We ran binary-encounter-Bethe (BEB) theory on Hartree-Fock orbitals with an ωB97M-V threshold on gaseous (SiH2O)3 (name: cyclotrisiloxane) (remark: not checked against measurements) and found that its total electron ionization cross section at 12 eV is 0.136 Å², its total electron ionization cross section at 15 eV is 0.872 Å², its total electron ionization cross section at 20 eV is 3.52 Å², its total electron ionization cross section at 30 eV is 8.07 Å², its total electron ionization cross section at 50 eV is 12.0 Å² and its total electron ionization cross section at 70 eV is 13.0 Å².
When gaseous HfF4(NHMe2) (name: (dimethylamine)tetrafluorohafnium) is calculated with binary-encounter-Bethe (BEB) theory on Hartree-Fock orbitals with an ωB97M-V threshold (remark: not checked against measurements; Hartree-Fock's electronic state may differ from DFT's), the total electron ionization cross section at 12 eV is 0.0514 Å², the total electron ionization cross section at 15 eV is 0.298 Å², the total electron ionization cross section at 20 eV is 2.13 Å², the total electron ionization cross section at 30 eV is 6.62 Å², the total electron ionization cross section at 50 eV is 11.3 Å² and the total electron ionization cross section at 70 eV is 13.2 Å².